Simulation summary

Crystal	System	Method	Remark	Result
bare W(110) slab	C6H6 adsorbed, 1.13 nm² supercell	optB88-vdW//r2SCAN+rVV10	not checked against measurements	adsorption energy for molecular (undissociated) adsorption, negative if favourable -2.24 eV
bond scission of adsorbed CHCO that gives CHC* and O* on ruthenium (101̄1)	-	r2SCAN+rVV10//rev-vdW-DF2	not checked against measurements	energy change of the surface reaction, each species adsorbed on its own -0.98 eV